DFT results

The reaction Ni(PF3)* + 2 Cl* → Ni vacancy + NiCl2(PF3)(g) at a top Ni atom (originally bonded to 5 Cl) on (10-14) surface of NiCl2 (A = 1.44 nm² per surface cell) was studied in rev-vdW-DF2//r2SCAN+rVV10 (remark: not checked against measurements; another spin state is close in energy; its electronic state is in doubt), where its desorption energy of the volatile etch product equals 2.81 eV.